Simulation summary

According to PBEsol, phosphorus replacing molybdenum at the 71-degree mixed (1/2)⟨111⟩ dislocation in Mo (molybdenum) [Im-3m] (Burgers vector b = 1/2⟨111⟩, ξ = ⟨111⟩, glide on (110), linear defect density of 1 per 8.1 Å) has a distance between P and its closest neighboring atom at the core of 2.37 Å, a Löwdin charge on P at the dislocation core of -0.11 e, a core-centre distance of the minimum-energy site of 1.3 Å and a Voronoi excess volume of its most favourable core site before segregation of -3.4 %.
According to r2SCAN, chlorine interstitial defect in a-In-Ga-O, In/Ga = 1/2 (charge -1, as a chloride ion, with Cl bonded to Ga at 2.45 Å, In at 2.50 Å, In at 2.67 Å) (remark: a learned potential made the glass) has a harmonic wavenumber of the highest localised defect vibration (host immobilised) of 289 cm⁻¹ and a Bader charge q_Bader of that Cl of -0.63 e.